Calculated properties

| formula | symmetry | system | functional | remark | result |
|---|---|---|---|---|---|
| rutile SnO2 | - | substitutional In impurity at the Sn site (InSn), charge +1, spin 1, about C2v symmetry, nucleus: Sn with 6 O at 2.05 to 2.08 Å, 4.79 Å from the atom with the most spin, mean of 4 alike | DD-PBE0 on HSE06 geometries | - | atomic spin population (Voronoi partitioning) 0.000 electrons |
| a-InGaZnO (In:Ga:Zn = 3:2:1) | - | Ga atom (bonded to 4 O; to 5 O without the defect; 2.38 Å from the defect) at an O vacancy holding one H (charge +1; as H on metal; the missing O was bonded to 3 In and 1 Ga; nearest metals In at 2.1 Å, In at 2.3 Å, In at 2.3 Å, Ga at 2.4 Å and Ga at 3.7 Å) | DFT-r2SCAN | not checked against measurements; a learned potential made the glass; without the cell's charged background, about 0.2 eV higher per unit of positive charge; with the core hole its sign may differ | Ga 1s binding energy shift in the initial-state approximation, relative to the Ga mean in the pristine film 0.05 eV; initial-state Ga 1s core-level binding energy shift relative to the same atom in the defect-free structure 0.07 eV |
| substitutionally Zr-doped MgZnO2 (Pmc21, 12.5% of Zn sites, 2.6×10²¹ cm⁻³) | - | ordered alloy, periodic array of neutral dopants, at the undoped r2SCAN lattice, no spin-orbit coupling | TASK on r²SCAN geometries | not checked against measurements; the host is distorted throughout the cell; the valence band edge is ill-defined | E_v(doped) − E_v(undoped) for the lowest sublevel of the split edge -0.503 eV; spectral weight of the lowest sublevel of the split valence band edge 12 %; dopant-induced energy shift of the second-lowest-lying state split from the valence-band edge -0.064 eV; share of the valence-band-edge spectral weight in the second-lowest split level 44 % |
| amorphous In-Ga-Zn oxide (In:Ga:Zn = 2:1:2) | - | In atom (with a share of the trapped electrons; neighbours O at 2.07, 2.22, 2.27 and 2.46 Å; nearest metal In at 2.87 Å; 2.97 Å from the defect) at interstitial H (charge -1; as a hydroxyl; nearest metals Zn at 2.5 Å, In at 2.8 Å, In at 3.0 Å, In at 3.1 Å and Zn at 3.2 Å) | r²SCAN ΔSCF | not checked against measurements; a learned potential made the glass; metals trap two of the electrons, and in HSE06 such forms are almost never as stable as charge +1; without the cell's charged background, about 0.2 eV higher per unit of positive charge | In 3d core-level shift (CLS) from the mean In binding energy in the pristine film -0.37 eV |
| a-InGaZnO (In:Ga:Zn = 2:1:3) | - | O atom (bonded to 2 In and 2 Zn; 3.63 Å from the defect) at interstitial H (charge +1; as a hydroxyl; nearest metals In at 2.6 Å, Ga at 2.6 Å, In at 2.7 Å, In at 3.1 Å and In at 3.2 Å) | DFT-r2SCAN | not checked against measurements; a learned potential made the glass; includes a lasting rearrangement of the glass; without the cell's charged background, about 0.2 eV higher per unit of positive charge; with the core hole its sign may differ | O 1s binding energy shift in the initial-state approximation, relative to the O mean in the pristine film 0.11 eV; initial-state O 1s core-level binding energy shift relative to the same atom in the defect-free structure 0.01 eV |
| pristine (-111) facet of m-HfO2 | - | F atom (in F4Ta; bonded to Ta, and to Hf of the surface; F-Ta 2.13 Å, F-surface Hf 2.08 Å) of reacted TaF5 (split into F4Ta (on Hf and O) and F (on Hf)), coverage 0.76 per nm² | PBEsol ΔSCF on r²SCAN+rVV10 geometries | its lab check passed, but had no case like this; other products may be lower | F 1s core ionization energy (relative to the vacuum level of the surface with no adsorbate, calibrated using one experimental peak) 690.36 eV |
| Cu3Al | Pmmn | freestanding 1.16 nm (010) film, with the a axis shorter than b, 9 atomic layers, both faces Al/Cu-terminated, 300 K, current along [100] | PBEsol on rescaled r²SCAN geometries | not checked against measurements | ballistic conductance divided by width (G_b/W) 13.8 G₀/nm; specific ballistic conductance G_b/A 0.925 ×10¹⁵ S/m²; ballistic conductance per unit area relative to bulk 0.876; conductivity normalised by its bulk value at the same constant τ 0.928 |
| HfZrO4 | Pc | Al–W complex (AlZr–WHf), polar orthorhombic phase, Hf and Zr in alternate (001) planes, charge -3, spin 1, about C1 symmetry, nucleus: Al with 6 O at 1.83 to 2.09 Å, part of the defect, 3.66 Å from the atom with the most spin | r²SCAN on HSE06 geometries | - | ²⁷Al C_Q -6.19 MHz; atomic spin population (Voronoi partitioning) 0.008 electrons |
| diamond (C) | - | Mg–vacancy complex (MgC–VC), net spin 0 μB at charge 0 and 1 μB at charge -1, in a metastable form at charge -1 | DD-r²SCAN | may be a broken-symmetry spin state; such values missed their lab check | vertical emission energy for recombination of a conduction band electron with the defect in charge state 0 2.89 eV; vertical photoionization energy for electron emission from charge state -1 3.24 eV; vertical emission energy for radiative capture of a hole by the defect in charge state -1 2.35 eV; vertical valence-band-to-defect transition energy, initial charge 0 2.69 eV |
| a-InGaZnO (In:Ga:Zn = 10:1:1) | - | In atom (bonded to 6 O at 2.04 to 2.53 Å), defect-free, quenched sample 5 | LAK on r²SCAN geometries | such values missed their lab check, which had only other elements; a learned potential made the glass | indium-115 quadrupolar coupling C_Q -314 MHz |
| water attack on cluster-modeled SiBN (SiF3-NHBH2) with Si-N bond rupture in aqueous solution | - | 3 further explicit waters, in pure water, associative path | r²SCAN-D4/SMD//B3LYP-D4 | this method missed its lab check | ΔG_RC relative to isolated reactants (T = 25 °C) 20.0 kJ/mol; ΔG of the first intermediate (adduct) vs. separated reactants at 25 °C -2.3 kJ/mol; Gibbs free energy of TS2 (3 H transfers) relative to the separated reactants at 25 °C 38.9 kJ/mol; Gibbs free energy change from the separated reactants to the second intermediate, an adduct, at 25 °C 11.7 kJ/mol; product-complex free energy at 25 °C, referenced to the free reactants -37.1 kJ/mol |
| PF2 adsorbed on the Al/Ru-terminated RuAl(110) surface | - | - | r²SCAN+rVV10//rev-vdW-DF2 | the same calculation in rev-vdW-DF2 missed its lab check; the slab's lower magnetic state isn't used | reaction energy to form it from the gases HF, PH3 and H2 -3.37 eV |